First-principles data

With r2SCAN, we obtain for Nb4Ru4Si7 in I4/mmm a magnetic moment of 0.0 μB per atom. With r2SCAN, we obtain for orthorhombic Cr$_2$C in Pnnm a magnetic moment of 0.0 μB per atom. Calculations on tetragonal RuLa$_{32}$Sb$_{23}$ in I$\bar{4}$ with PBEsol yield a magnetic moment of 0.0 μB per atom. Calculations on rhombohedral ordered In$_{0.8}$Ga$_{0.2}$As in R3m with HSEsol yield a magnetic moment of 0.0 μB per atom. With HSEsol, we obtain for rhombohedral Th$_3$Sc$_2$N$_6$ in R$\bar{3}$c a magnetic moment of 0.0 μB per atom. With r2SCAN, we obtain for rhombohedral Hg$_4$Sc$_7$B$_{12}$ in R$\bar{3}$m a magnetic moment of 0.0 μB per atom. With r2SCAN+rVV10, we obtain for tetragonal SnIn$_2$MgAs$_4$ in I$\bar{4}$2m a magnetic moment of 0.0 μB per atom. With r2SCAN+rVV10, we obtain for rhombohedral K$_4$Bi$_2$Si$_2$O$_{13}$C$_2$ in R$\bar{3}$m a magnetic moment of 0.0 μB per atom. Calculations on orthorhombic Mn$_5$Ge in Cmmm with r2SCAN (remark: the magnetic order is undecided) yield a magnetic moment of 0.4 μB per atom. With r2SCAN, we obtain for tetragonal Y$_3$Sb in P4$_2$/n (remark: the magnetic order is undecided) a magnetic moment of 0.0 μB per atom. With r2SCAN+rVV10, we obtain for tetragonal Tl$_3$KF$_4$ in P4/nmm a magnetic moment of 0.0 μB per atom. With r2SCAN, we obtain for orthorhombic CoYSi in Pnma a magnetic moment of 0.0 μB per atom. With r2SCAN, we obtain for Pt5Ga3 in Cmmm a magnetic moment of 0.0 μB per atom. With r2SCAN+rVV10, we obtain for KTaSeS in P63mc a magnetic moment of 0.0 μB per atom. With r2SCAN+rVV10, we obtain for cubic Ga$_{13}$K$_6$Ge$_{13}$As$_8$ in F$\bar{4}$3m a magnetic moment of 0.0 μB per atom. With r2SCAN, we obtain for InAlBr4 in Pnna a magnetic moment of 0.0 μB per atom.